Simulation summary

formula & space group & method & remark & mixing energy relative to PbSe and CdSe in the Fm-3m structure [meV/atom] \\
\hline
Cd3PbSe4 & Pm-3m, no. 221 & PBE & doubtful: the cell and its end members may not have kept one structure & 33.40 \\